Computed values

am-InGaZnO<sub>4</sub>, O atom (bonded to 1 In and 2 Ga; 2.97 Å from the defect) (the lower in coupling of 2 such) at an O vacancy holding one H (charge +1; as H on metal; the missing O was bonded to 2 In and 1 Ga; nearest metals Ga at 1.8 Å, In at 2.2 Å, In at 3.0 Å, Ga at 3.7 Å and Ga at 3.7 Å); r2SCAN (remark: such values missed their lab check; a learned potential made the glass); ¹⁷O NMR quadrupolar coupling parameter C_Q 5.03 MHz; electric field gradient asymmetry parameter 0.56